Calculated properties

With r²SCAN+rVV10 on r²SCAN geometries, we obtain for a single interstitial Mn atom in a-Si3N4 (E_F = E_g/2 above the VBM) (remark: not checked against measurements; a learned potential made the glass; no lower charge was tried; the guest binds to a flaw of the glass in some cells) a lowest-energy charge state of 0.00 e.
With r²SCAN+rVV10 on r²SCAN geometries, we obtain for a single Mo interstitial in amorphous sp² BN (E_F = E_g/2 above the VBM) (remark: not checked against measurements; the glass is a bond-switching model) a lowest-energy charge state of 1 e.
With DD-PBE0 on r²SCAN geometries, we obtain for an extra Ru atom in amorphous TeO2 (Fermi level at mid-gap) (remark: not checked against measurements; a learned potential made the glass) a lowest-energy charge state of 1 e.
With HSE06 on r²SCAN geometries, we obtain for Cu on Si's site at the Si core of the Frank partial of vacancy type in carborundum [P6_3mc] (4H polytype, b = 1/4[0001], ξ along ⟨11-20⟩, faulted (0001) plane, lowest-energy core among those searched, 12.3 Å line length per defect) (remark: not checked against measurements) a lowest-formation-energy charge state in the dislocation core, E_F at midgap of -1 e, an equilibrium charge state q in the bulk for E_F = E_VBM + E_g/2 of -1 e, a (0/-1) transition level above the bulk valence band maximum for the defect at the dislocation core of 1.48 eV, a (+1/0) transition level above the bulk valence band maximum for the defect in bulk material of 0.04 eV, a (0/-1) transition level above the bulk valence band maximum for the defect in bulk material of 1.23 eV and a (-1/-2) transition level above the bulk valence band maximum for the defect in bulk material of 1.87 eV.
Calculations on a single interstitial La atom in a-Na2Si2O5 (E_F = E_g/2 above the VBM) with HSE06 on r²SCAN geometries (remark: not checked against measurements; a learned potential made the glass) yield a lowest-energy charge state of 3 e.
Calculations on a single interstitial Co atom in a-Nb2O5 (E_F = E_g/2 above the VBM) with HSE06 on r²SCAN geometries (remark: not checked against measurements; a learned potential made the glass) yield a lowest-energy charge state of 2 e.
With DFT-r2SCAN, we obtain for a single interstitial Al atom in a-GeS2 (E_F = E_g/2 above the VBM) (remark: not checked against measurements; a learned potential made the glass; the cell was lower at charge 0, which isn't counted; the guest binds to a flaw of the glass in some cells) a lowest-energy charge state of 1 e.
Calculations on a single interstitial W atom in a-GeSe (E_F = E_g/2 above the VBM) with HSE06 on r²SCAN geometries (remark: not checked against measurements; a learned potential made the glass; no lower charge was tried) yield a lowest-energy charge state of 0.00 e.